{"formula": "amorphous-phase MgSiO3", "case": "reaction Mg-O + H2 → Mg-H + H-O of one molecule with one Mg-O bond, at one 1.91 Å bond picked for a low transition state, with the attacked Mg bonded to 5 O, and the leaving O to 1 Si and 2 Mg at angles of 88° and 170° to the bond, at the transition state", "xc": "r²SCAN+rVV10", "remark": "a learned potential made the glass; other bonds change too; the attacked bond doesn't fully break", "Bader charge on Mg at the site of attack [e]": 1.68, "Bader effective charge of the departing O atom [e]": -1.54, "AIM charge on the attacking hydrogen atom from the reactant molecule [e]": -0.70, "Bader charge q(H) of the transferred atom [e]": 0.64}